We ran HSE06 on r2SCAN geometries on an O atom (bonded to 2 Ga and 1 Zn; 3.00 Å from the defect) at interstitial H (charge -1; as H on metal; nearest metals Ga at 1.5 Å, Ga at 2.5 Å, Ga at 2.8 Å, Ga at 2.9 Å and Ga at 2.9 Å) in Ga-Zn-O in the amorphous phase (Ga:Zn at. ratio 5:1) (remark: such values missed their lab check; a learned potential made the glass; usually not the lowest form at this charge; includes a lasting rearrangement of the glass; the sign means little, as η is near 1) and found that its C_Q(¹⁷O) is 4.81 MHz.